DFT results

compound	system	method	remark	BE(Zr 3d5/2) relative to E<sub>vac</sub> of the surface prior to adsorption (single-line experimental calibration) [eV]
bare monoclinic ZrO2(-111)	surface Zr atom (bonded to 6 O, and to F of the adsorbate; 1.1 Å below the adsorbate-free surface's top heavy atom; one of 3 alike) beside intact adsorbed WF6, coverage 0.75 per nm²	r2SCAN ΔSCF on r2SCAN+rVV10 geometries	its lab check passed, but had no case like this; its calibration, in a metal, may not carry over; at best metastable, as a reacted form is lower; less sure for a transition metal in a compound	186.95